Computed values

RhGaSe3, neutral gallium vacancy in a sheet, 20-atom cell by DFT (LDA) => ionization energy 5.58 eV
tetragonal TaP in No. 109, substitutional arsenic impurity at the phosphorus site, 1 in 18 by DFT-r2SCAN => lattice constant a 3.326 Å, lattice constant c 11.46 Å, mean distance from the doped site to its 6 nearest neighbours 2.578 Å, change in volume per atom 0.607 %
hexagonal TiCoSi in No. 189, substitutional iron impurity at the cobalt site, 1 in 9 by optB88-vdW => density of states within about 0.4 eV of the Fermi level 0.697 states/eV per atom
monoclinic HfNb5C4 (100) in No. 12, 13.2 Å film by mBEEF (remark: doubtful: it includes the strain energy of another functional's geometry) => surface energy 2.12 J/m2
tetragonal MgZn2Te3 (100) in No. 119, 10.9 Å film by MS0 (remark: doubtful: it includes the strain energy of another functional's geometry) => surface energy 0.33 J/m2
Rb2CdSnTe4 in I-42m, (100) surface, 13.1 Å film by DFT-HSE06 => electron affinity 3.86 eV
cubic Bi5S8 in No. 216, neutral sulfur vacancy (4-fold site), 26-atom cell, Bi-rich by DFT-HSE06 (remark: doubtful: it includes the strain energy of another functional's geometry) => defect formation energy -1.35 eV
triclinic MgMn2P2O8F2 in No. 2 by r²SCAN+rVV10 => largest spin moment on one atom 3.472 μB
monoclinic RbAgInCl6 (100) in No. 5, 13.8 Å film by DFT-PBEsol => surface energy 0.11 J/m2
monoclinic FeHgO in No. 12 by DFT-HSE06 => net moment 1.25 μB/atom
tetragonal Zn3Ga2Sn3N8 in No. 81, substitutional carbon impurity at the nitrogen site (next to 1 Ga, 2 Sn and 1 Zn), 6.25% C by DFT-HSE06 => calculated widest gap near the Fermi level 1.101 eV, calculated gap between filled and empty levels 0.000 eV
rhombohedral ThOI2 in No. 160, ultrathin sheet, 1 layer by HSE12 => calculated band gap 2.86 eV